Relaxed structures from a DFT study of these cases:
- an As dangling bond (backed by two Ga and one Al) with Se in place of the As near the interface of Al2O3 on As-terminated GaAs(001)
- an As dangling bond (backed by two Ga and one Al) near the interface of Al2O3 on As-terminated GaAs(001)

They can include metastable forms and reference structures, such as a clean host or a free molecule. Learned potentials proposed many of the starting structures, and made any amorphous part.

A periodic cell (Al56As55Ga48H3O78Se), relaxed in r2SCAN:
241
Lattice="11.3358 0 0 0 11.3358 0 -0.0883 -0.3394 31.3893" pbc="T T T"
As 9.648 3.49 0.06
As 3.608 3.558 0.284
Se 1.479 6.876 0.296
As 7.548 7.329 0.303
As 0.876 0.403 0.382
As 10.34 10.011 0.557
As 4.859 10.163 0.736
As 6.57 0.605 0.912
Ga 8.618 5.311 1.384
Ga 11.184 2.545 1.624
Ga 2.732 5.327 1.711
Ga 5.386 2.706 1.753
Ga 0.09 8.088 1.838
Ga 5.907 8.197 1.878
Ga 2.768 11.031 1.887
Ga 8.592 10.957 2.079
As 7.093 4.001 2.995
As 1.326 3.894 3.145
As 9.878 6.69 3.108
As 4.268 6.765 3.08
As 4.138 1.187 3.281
As 9.955 1.183 3.293
As 1.461 9.522 3.282
As 7.159 9.559 3.449
Ga 5.683 5.35 4.512
Ga 8.424 2.595 4.571
Ga 11.287 5.314 4.576
Ga 2.89 8.099 4.636
Ga 2.737 2.584 4.674
Ga 8.582 8.074 4.706
Ga 0.018 11.007 4.651
Ga 5.621 11.062 4.666
As 7.068 1.142 6.029
As 9.865 3.944 6.037
As 4.249 3.976 6.005
As 1.411 6.705 6.011
As 7.065 6.71 6.046
As 4.236 9.588 6.049
As 1.396 1.097 6.081
As 9.956 9.573 6.064
Ga 5.637 2.544 7.439
Ga 5.668 8.176 7.449
Ga 8.492 11.014 7.433
Ga 11.282 2.506 7.457
Ga 2.827 5.339 7.465
Ga 8.472 5.327 7.487
Ga 0.033 8.147 7.45
Ga 2.822 11.006 7.482
As 4.25 1.108 8.865
As 9.888 1.083 8.883
As 1.392 3.91 8.866
As 7.051 3.917 8.892
As 4.238 6.775 8.874
As 9.913 6.76 8.86
As 1.411 9.565 8.881
As 7.081 9.596 8.863
Ga 2.816 2.502 10.292
Ga 8.467 2.498 10.304
Ga 11.305 5.327 10.281
Ga 5.654 5.364 10.292
Ga 2.823 8.171 10.316
Ga 8.496 8.168 10.283
Ga 5.677 11.035 10.283
Ga 11.305 10.966 10.282
As 1.397 1.046 11.669
As 7.092 1.08 11.746
As 4.236 3.955 11.693
As 9.848 3.956 11.706
As 1.393 6.721 11.707
As 7.092 6.753 11.722
As 4.249 9.623 11.684
As 9.877 9.572 11.727
Ga 11.256 2.457 13.005
Ga 5.691 2.578 13.097
Ga 11.267 8.095 13.106
Ga 5.689 8.229 13.073
Ga 2.838 11.016 13.133
Ga 2.806 5.323 13.155
Ga 8.453 5.34 13.234
Ga 8.496 10.987 13.207
As 1.361 3.778 14.427
As 9.955 1.099 14.535
As 4.263 1.2 14.477
As 4.293 6.823 14.492
As 1.385 9.504 14.453
As 7.039 9.552 14.612
As 7.038 3.9 14.676
As 9.909 6.738 14.661
Ga 11.229 5.043 15.899
Ga 2.833 8.188 15.913
Ga 0.114 10.983 15.898
Ga 5.662 11.145 15.901
Ga 2.799 2.503 15.983
Ga 5.488 5.319 16.017
Ga 8.534 2.438 16.074
Ga 8.538 8.232 16.119
As 1.919 6.073 17.003
As 9.583 10.152 17.143
As 3.705 10.207 17.15
As 1.853 0.62 17.391
As 3.7 4.352 17.432
As 7.04 1.033 17.542
As 10.129 3.594 17.493
As 7.049 6.693 17.5
H 5.942 2.119 17.714
H 1.433 6.303 18.421
Al 8.696 5.207 18.581
Al 10.036 9.839 19.411
Al 4.24 10.257 19.499
O 9.734 6.109 19.683
Al 6.392 7.39 19.721
O 10.898 8.326 19.957
O 5.064 8.728 20.018
O 5.308 0.284 20.093
O 8.183 4.331 20.145
O 8.406 10.127 20.119
O 2.235 7.49 20.232
O 2.572 10.306 20.175
Al 7.265 0.12 20.287
O 2.723 1.982 20.265
Al 1.475 0.564 20.409
O 5.473 3.243 20.423
Al 1.189 9.069 20.394
O 0.059 10.649 20.413
O 5.126 6.252 20.453
O 8.251 1.596 20.566
Al 4.439 1.789 20.575
O 0.254 1.956 20.607
O 0.351 4.625 20.618
Al 3.941 7.549 20.71
Al 7.24 3.064 20.813
O 2.839 4.678 20.805
Al 1.544 5.907 20.774
O 7.74 7.739 20.793
Al 1.53 3.261 20.936
Al 9.883 4.752 20.915
Al 9.589 7.417 20.91
Al 4.589 4.694 21.134
Al 9.98 1.655 21.287
Al 7.867 9.229 21.864
O 9.69 3.265 22.068
O 7.201 10.912 22.118
O 9.729 6.051 22.161
O 9.603 8.896 22.15
O 1.063 9.048 22.171
O 1.769 0.608 22.282
O 4.395 1.692 22.347
O 3.762 7.708 22.446
Al 10.932 10.116 22.387
O 10.141 0.397 22.5
O 1.323 6.361 22.498
O 7.004 2.905 22.593
O 1.479 3.431 22.883
O 4.842 4.528 22.853
O 4.146 10.235 22.949
Al 3.402 0.381 23.021
Al 2.067 7.903 23.021
O 6.676 8.515 23.174
Al 4.933 8.798 23.277
Al 5.443 2.6 23.447
Al 8.564 3.056 23.42
Al 1.341 1.787 23.569
Al 1.311 5.049 23.687
Al 7.507 0.217 23.75
Al 9.525 5.931 23.882
O 8.632 1.541 24.233
O 11.201 10.32 24.193
O 6.008 0.931 24.367
O 8.49 4.505 24.373
Al 10.042 0.399 24.536
O 2.738 1.121 24.498
O 8.748 7.382 24.459
O -0.038 1.788 24.611
Al 4.595 5.052 24.59
O 11.091 5.355 24.619
O 2.751 5.599 24.588
O 8.65 10.405 24.562
O 2.053 8.467 24.68
Al 6.732 7.656 24.825
O 4.944 3.314 24.949
O 4.916 8.222 24.948
O 6.283 5.923 25.028
Al 9.112 8.879 25.343
Al 0.773 9.507 25.405
Al 7.5 4.886 25.846
Al 3.476 8.988 25.826
Al 5.609 0.353 26
O 4.248 10.581 25.952
Al 2.853 0.534 26.185
O 7.565 8.508 26.266
O 10.721 8.737 26.297
Al -0.025 1.972 26.393
Al 10.807 5.092 26.432
Al 2.723 6.027 26.382
O 1.908 10.336 26.4
O 10.298 0.501 26.508
O 4.14 5.031 26.486
O 9 5.614 26.619
Al 4.725 3.377 26.726
O 4.455 1.504 26.834
O 1.701 1.856 26.824
O 6.988 0.048 26.933
O 10.61 3.456 26.947
O 1.109 5.602 26.938
O 6.551 3.825 26.963
O 3.147 7.672 26.989
Al 7.702 8.382 27.993
Al 11.104 8.667 28.117
Al 10.321 0.302 28.282
O 3.762 3.14 28.422
Al 8.838 5.643 28.402
O 7.411 6.714 28.488
Al 1.712 2.343 28.569
O 9.395 8.579 28.625
Al 6.937 0.116 28.651
Al 4.441 1.383 28.742
O 11.191 1.765 28.732
Al 6.808 3.559 28.738
O 10.543 5.492 28.728
O 1.015 7.586 28.694
O 0.189 10.326 28.667
Al 1.031 5.706 28.846
Al 2.937 7.687 28.8
O 8.478 4.005 28.881
O 5.134 -0.255 28.991
O 6.231 1.916 28.991
O 2.881 5.863 29.044
O 8.797 -0.013 29.124
O 2.657 0.882 29.075
Al 10.537 3.535 29.111
O 1.063 3.884 29.143
O 7.094 9.514 29.224
O 4.824 7.766 29.309
O 5.655 4.847 29.402
O 2.936 9.424 29.363
Al 3.894 4.478 29.628
Al 1.745 10.734 29.562
Al 6.1 6.557 29.749
Al 4.746 9.532 29.737
Al 8.785 9.697 29.973
H 6.861 0.419 30.843

A periodic cell (Al56As55Ga48H3O78Se), relaxed in r2SCAN:
241
Lattice="11.3358 0 0 0 11.3358 0 -0.0883 -0.3394 31.3893" pbc="T T T"
As 9.583 3.455 0.205
As 3.606 3.568 0.285
Se 1.48 6.882 0.313
As 7.536 7.331 0.328
As 0.867 0.412 0.394
As 10.327 10.022 0.558
As 4.85 10.167 0.736
As 6.56 0.61 0.92
Ga 8.579 5.333 1.456
Ga 11.189 2.528 1.703
Ga 2.735 5.331 1.719
Ga 5.374 2.712 1.76
Ga 0.081 8.095 1.843
Ga 5.892 8.202 1.89
Ga 2.76 11.033 1.894
Ga 8.58 10.957 2.086
As 7.069 3.997 3.032
As 9.875 6.704 3.133
As 4.26 6.767 3.097
As 1.333 3.902 3.168
As 4.13 1.188 3.289
As 9.94 1.161 3.333
As 1.451 9.525 3.292
As 7.147 9.561 3.459
Ga 5.664 5.351 4.537
Ga 8.413 2.592 4.595
Ga 11.28 5.316 4.594
Ga 2.878 8.1 4.646
Ga 2.734 2.58 4.692
Ga 8.569 8.081 4.723
Ga 0.012 10.994 4.677
Ga 5.612 11.063 4.675
As 7.055 1.139 6.046
As 9.858 3.943 6.05
As 4.238 3.974 6.026
As 1.404 6.707 6.025
As 1.389 1.095 6.094
As 7.055 6.711 6.06
As 4.227 9.588 6.058
As 9.945 9.569 6.085
Ga 8.482 11.013 7.448
Ga 5.629 2.542 7.454
Ga 11.275 2.503 7.468
Ga 2.816 5.338 7.48
Ga 8.463 5.326 7.498
Ga 0.023 8.142 7.466
Ga 5.659 8.176 7.459
Ga 2.815 11.003 7.493
As 4.242 1.105 8.876
As 9.881 1.081 8.893
As 1.383 3.907 8.877
As 7.044 3.916 8.901
As 4.231 6.774 8.883
As 9.905 6.755 8.872
As 1.404 9.562 8.89
As 7.072 9.593 8.873
Ga 2.808 2.498 10.3
Ga 8.46 2.496 10.311
Ga 11.296 5.323 10.29
Ga 5.647 5.362 10.299
Ga 2.815 8.168 10.322
Ga 8.487 8.164 10.291
Ga 5.669 11.032 10.291
Ga 11.298 10.963 10.289
As 1.391 1.041 11.674
As 4.229 3.952 11.697
As 9.841 3.953 11.712
As 1.386 6.716 11.711
As 7.084 6.749 11.729
As 4.241 9.619 11.689
As 9.871 9.566 11.731
As 7.086 1.076 11.75
Ga 11.25 2.453 13.006
Ga 5.685 2.574 13.097
Ga 11.262 8.09 13.109
Ga 5.68 8.225 13.077
Ga 2.832 11.012 13.137
Ga 2.799 5.318 13.157
Ga 8.446 5.336 13.237
Ga 8.49 10.982 13.207
As 1.357 3.772 14.425
As 9.951 1.093 14.532
As 4.259 1.196 14.475
As 4.285 6.817 14.495
As 1.38 9.497 14.455
As 7.034 9.546 14.61
As 7.033 3.894 14.675
As 9.906 6.731 14.661
Ga 11.226 5.034 15.897
Ga 2.828 8.183 15.918
Ga 0.11 10.979 15.895
Ga 5.661 11.142 15.895
Ga 2.795 2.498 15.98
Ga 5.482 5.311 16.012
Ga 8.53 2.429 16.069
Ga 8.535 8.226 16.113
As 1.914 6.063 17.006
As 3.705 10.206 17.141
As 9.572 10.152 17.13
As 1.85 0.614 17.387
As 3.698 4.343 17.429
As 7.038 1.028 17.537
As 10.129 3.578 17.486
As 7.048 6.682 17.485
H 5.941 2.115 17.711
H 1.416 6.276 18.424
Al 8.697 5.197 18.56
Al 10.045 9.842 19.393
Al 4.254 10.259 19.486
O 9.745 6.104 19.648
Al 6.397 7.387 19.701
O 10.908 8.324 19.929
O 5.079 8.729 19.997
O 5.316 0.287 20.086
O 8.193 4.329 20.13
O 8.419 10.131 20.109
O 2.737 1.982 20.244
O 2.254 7.494 20.2
O 2.587 10.3 20.155
Al 7.273 0.12 20.282
Al 1.494 0.557 20.392
O 5.486 3.25 20.42
O 5.136 6.254 20.443
Al 1.203 9.065 20.364
O 0.076 10.642 20.387
O 8.254 1.597 20.567
Al 4.451 1.795 20.565
O 0.269 1.948 20.61
O 0.364 4.622 20.591
Al 1.561 5.907 20.731
Al 3.953 7.554 20.692
Al 7.251 3.07 20.813
O 2.853 4.675 20.78
O 7.747 7.739 20.766
Al 1.544 3.261 20.91
Al 9.895 4.747 20.886
Al 9.594 7.413 20.872
Al 4.598 4.699 21.132
Al 9.988 1.649 21.283
Al 7.875 9.221 21.851
O 9.702 3.266 22.056
O 9.729 6.052 22.122
O 9.609 8.875 22.122
O 1.075 9.04 22.141
O 7.202 10.902 22.107
O 1.814 0.592 22.257
O 4.413 1.706 22.338
O 3.775 7.711 22.428
Al 10.936 10.088 22.358
O 10.138 0.362 22.467
O 1.354 6.36 22.457
O 7.017 2.933 22.594
O 1.504 3.432 22.856
O 4.841 4.538 22.856
O 4.184 10.235 22.933
Al 3.442 0.379 23.015
Al 2.079 7.902 22.998
O 6.69 8.5 23.164
Al 4.949 8.788 23.269
Al 5.453 2.623 23.443
Al 8.582 3.068 23.418
Al 1.381 1.78 23.521
Al 1.338 5.056 23.646
Al 7.501 0.216 23.738
Al 9.536 5.952 23.839
O 8.644 1.533 24.197
O 11.182 10.27 24.167
O 6.008 0.938 24.356
O 8.524 4.522 24.374
Al 10.042 0.37 24.478
O 2.761 1.127 24.484
O -0.014 1.716 24.519
O 11.119 5.409 24.548
O 8.763 7.387 24.453
O 8.641 10.399 24.546
Al 4.609 5.063 24.601
O 2.748 5.597 24.59
O 2.062 8.464 24.658
Al 6.748 7.656 24.825
O 4.925 8.214 24.94
O 4.976 3.328 24.956
O 6.311 5.924 25.038
Al 9.124 8.884 25.341
Al 0.776 9.495 25.388
Al 3.478 8.983 25.812
Al 7.542 4.899 25.86
O 4.248 10.577 25.935
Al 5.602 0.359 25.989
Al 2.852 0.532 26.174
Al -0.021 1.962 26.275
Al 10.828 5.072 26.322
O 7.581 8.501 26.27
O 10.728 8.745 26.298
Al 2.707 6.02 26.39
O 1.909 10.33 26.377
O 10.309 0.504 26.483
O 4.143 5.043 26.481
O 9.054 5.622 26.649
Al 4.748 3.392 26.735
O 10.623 3.443 26.706
O 4.444 1.505 26.822
O 1.668 1.825 26.826
O 6.979 0.05 26.921
O 6.58 3.847 26.977
O 1.076 5.61 26.951
O 3.133 7.673 26.981
Al 7.721 8.373 27.999
Al 11.112 8.702 28.115
Al 10.303 0.354 28.262
O 3.827 3.163 28.409
Al 8.874 5.612 28.431
O 7.448 6.706 28.511
Al 6.925 0.129 28.638
Al 1.599 2.318 28.568
O 9.407 8.607 28.628
Al 4.427 1.404 28.732
O 1.002 7.597 28.697
O 0.184 10.372 28.662
O 11.112 1.835 28.783
Al 6.816 3.562 28.753
Al 2.928 7.692 28.794
O 8.491 3.984 28.934
O 10.539 5.449 28.91
Al 1.012 5.704 28.857
O 5.118 -0.242 28.987
O 6.236 1.916 28.986
O 2.87 5.866 29.032
O 8.785 0.013 29.108
O 2.629 0.913 29.08
O 1.07 3.879 29.202
O 7.096 9.52 29.217
O 4.825 7.772 29.304
Al 10.533 3.57 29.402
O 5.666 4.86 29.417
O 2.928 9.433 29.359
Al 3.899 4.486 29.619
Al 1.742 10.748 29.568
Al 4.742 9.539 29.731
Al 6.112 6.565 29.753
Al 8.789 9.732 29.957
H 6.851 0.422 30.851

A periodic cell (Al56As55Ga48H3O78Se), relaxed in HSE06:
241
Lattice="11.3358 0 0 0 11.3358 0 -0.0883 -0.3394 31.3893" pbc="T T T"
As 9.596 3.468 0.157
As 3.597 3.562 0.275
Se 1.483 6.88 0.29
As 7.556 7.361 0.308
As 0.861 0.408 0.386
As 10.339 10.032 0.552
As 4.859 10.175 0.734
As 6.559 0.607 0.911
Ga 8.595 5.345 1.42
Ga 11.194 2.547 1.673
Ga 5.38 2.72 1.744
Ga 2.738 5.339 1.702
Ga 0.088 8.095 1.821
Ga 5.901 8.204 1.877
Ga 2.763 11.036 1.883
Ga 8.585 10.964 2.075
As 7.081 4.008 3.005
As 9.88 6.708 3.115
As 4.265 6.772 3.081
As 1.339 3.908 3.152
As 4.137 1.193 3.273
As 9.95 1.175 3.31
As 1.454 9.527 3.277
As 7.152 9.568 3.447
Ga 5.674 5.355 4.52
Ga 8.418 2.6 4.576
Ga 11.285 5.322 4.58
Ga 2.886 8.105 4.635
Ga 2.739 2.584 4.679
Ga 8.576 8.086 4.71
Ga 0.016 11.002 4.659
Ga 5.616 11.07 4.662
As 7.063 1.146 6.032
As 9.863 3.949 6.038
As 4.245 3.98 6.012
As 1.41 6.712 6.014
As 7.061 6.715 6.048
As 4.232 9.595 6.048
As 1.394 1.099 6.084
As 9.951 9.577 6.073
Ga 5.635 2.548 7.445
Ga 8.487 11.02 7.439
Ga 11.28 2.509 7.46
Ga 2.823 5.343 7.471
Ga 8.469 5.331 7.491
Ga 0.03 8.149 7.457
Ga 5.665 8.182 7.451
Ga 2.82 11.009 7.486
As 4.248 1.111 8.87
As 9.886 1.087 8.889
As 1.389 3.913 8.871
As 7.05 3.921 8.897
As 4.236 6.78 8.878
As 9.912 6.761 8.866
As 1.409 9.569 8.886
As 7.078 9.599 8.868
Ga 2.814 2.504 10.298
Ga 8.465 2.502 10.311
Ga 11.303 5.329 10.288
Ga 5.652 5.368 10.297
Ga 2.82 8.174 10.322
Ga 8.495 8.17 10.287
Ga 5.674 11.039 10.289
Ga 11.303 10.969 10.288
As 1.397 1.048 11.676
As 4.235 3.957 11.699
As 9.845 3.961 11.714
As 1.392 6.722 11.714
As 7.093 6.753 11.727
As 4.245 9.628 11.691
As 9.875 9.574 11.733
As 7.092 1.08 11.754
Ga 11.254 2.459 13.01
Ga 5.69 2.579 13.102
Ga 11.264 8.096 13.111
Ga 5.69 8.233 13.073
Ga 2.836 11.02 13.144
Ga 2.807 5.324 13.163
Ga 8.45 5.342 13.244
Ga 8.495 10.988 13.216
As 1.361 3.779 14.433
As 9.957 1.099 14.544
As 4.263 1.202 14.486
As 4.298 6.824 14.493
As 1.383 9.504 14.461
As 7.039 9.55 14.619
As 7.04 3.896 14.685
As 9.908 6.741 14.671
Ga 11.226 5.043 15.902
Ga 2.835 8.184 15.91
Ga 0.11 10.979 15.909
Ga 5.665 11.145 15.907
Ga 2.797 2.504 15.989
Ga 5.491 5.318 16.014
Ga 8.536 2.432 16.087
Ga 8.539 8.235 16.129
As 1.931 6.068 16.989
As 3.694 10.216 17.143
As 9.547 10.185 17.142
As 1.861 0.611 17.396
As 3.697 4.361 17.425
As 10.14 3.585 17.501
As 7.054 6.681 17.497
As 7.038 1.03 17.555
H 5.941 2.118 17.729
H 1.461 6.326 18.404
Al 8.701 5.196 18.574
Al 10.032 9.842 19.404
Al 4.238 10.253 19.49
O 9.739 6.103 19.67
Al 6.384 7.382 19.713
O 10.892 8.327 19.934
O 5.057 8.716 19.994
O 5.304 0.279 20.091
O 8.193 4.323 20.138
O 8.405 10.126 20.116
O 2.234 7.476 20.223
O 2.57 10.288 20.161
Al 7.268 0.119 20.284
O 2.729 1.976 20.261
Al 1.486 0.552 20.407
O 5.481 3.241 20.431
Al 1.185 9.059 20.38
O 0.065 10.638 20.405
O 5.122 6.248 20.456
O 8.253 1.592 20.574
Al 4.444 1.786 20.576
O 0.263 1.942 20.62
O 0.361 4.618 20.611
Al 3.938 7.546 20.7
Al 7.251 3.064 20.818
O 2.847 4.664 20.802
Al 1.558 5.893 20.771
O 7.733 7.739 20.778
Al 1.536 3.251 20.932
Al 9.889 4.747 20.901
Al 9.582 7.414 20.887
Al 4.593 4.689 21.142
Al 9.983 1.648 21.293
Al 7.867 9.224 21.853
O 9.693 3.263 22.061
O 9.724 6.05 22.139
O 9.598 8.878 22.127
O 7.199 10.903 22.111
O 1.059 9.031 22.153
O 1.805 0.593 22.27
O 4.408 1.698 22.347
O 3.767 7.715 22.433
Al 10.926 10.09 22.364
O 10.138 0.368 22.48
O 1.348 6.354 22.486
O 7.013 2.923 22.596
O 1.491 3.425 22.873
O 4.84 4.522 22.863
O 4.162 10.231 22.947
Al 3.432 0.379 23.024
Al 2.074 7.901 23.005
O 6.68 8.507 23.172
Al 4.94 8.793 23.277
Al 5.451 2.618 23.443
Al 8.573 3.062 23.419
Al 1.367 1.774 23.536
Al 7.505 0.215 23.739
Al 1.329 5.046 23.669
Al 9.53 5.94 23.856
O 8.642 1.532 24.203
O 11.179 10.274 24.172
O 6.011 0.931 24.357
O 8.509 4.513 24.373
Al 10.041 0.372 24.49
O 2.75 1.125 24.49
O -0.02 1.725 24.546
O 8.761 7.382 24.457
Al 4.605 5.05 24.605
O 11.106 5.38 24.57
O 2.749 5.583 24.595
O 8.643 10.401 24.55
O 2.055 8.46 24.662
Al 6.74 7.658 24.826
O 4.921 8.221 24.945
O 4.983 3.32 24.958
O 6.302 5.926 25.034
Al 9.121 8.882 25.335
Al 0.772 9.494 25.387
Al 3.469 8.986 25.813
Al 7.526 4.897 25.853
O 4.242 10.579 25.937
Al 5.597 0.356 25.987
Al 2.85 0.525 26.175
Al -0.024 1.955 26.306
O 7.583 8.5 26.266
O 10.726 8.744 26.295
Al 10.822 5.061 26.352
Al 2.714 6.016 26.39
O 1.913 10.319 26.372
O 10.306 0.5 26.493
O 4.143 5.033 26.476
O 9.04 5.605 26.636
Al 4.75 3.385 26.734
O 4.442 1.502 26.819
O 1.671 1.813 26.831
O 10.632 3.436 26.779
O 6.97 0.046 26.918
O 1.084 5.603 26.94
O 6.573 3.847 26.974
O 3.136 7.669 26.978
Al 7.727 8.372 27.993
Al 11.112 8.693 28.11
Al 10.307 0.335 28.267
O 3.836 3.156 28.406
Al 8.862 5.606 28.415
O 7.447 6.706 28.499
Al 6.925 0.118 28.631
Al 1.612 2.306 28.57
O 9.41 8.599 28.625
Al 4.435 1.398 28.725
Al 6.806 3.561 28.748
O 1.004 7.588 28.686
O 0.188 10.357 28.66
O 11.13 1.808 28.778
O 10.54 5.444 28.85
Al 1.018 5.697 28.838
Al 2.927 7.687 28.79
O 8.478 3.987 28.924
O 5.122 -0.248 28.988
O 6.236 1.911 28.979
O 2.872 5.861 29.02
O 8.785 0.001 29.105
O 2.639 0.905 29.08
O 1.072 3.871 29.177
O 7.102 9.515 29.206
Al 10.541 3.559 29.329
O 4.821 7.771 29.307
O 5.666 4.863 29.42
O 2.925 9.426 29.36
Al 3.901 4.483 29.612
Al 1.743 10.743 29.565
Al 6.114 6.571 29.747
Al 4.736 9.536 29.731
Al 8.788 9.72 29.954
H 6.849 0.425 30.844
